the fcc Cu(110)/cubic FeSi(110) interface was studied in r2SCAN+rVV10 with HSE06 band edges (remark: this method failed a lab check: a barrier's change between two metals on one substrate), where its n-type barrier height equals 0.80 eV and its p-type barrier height equals 0.66 eV.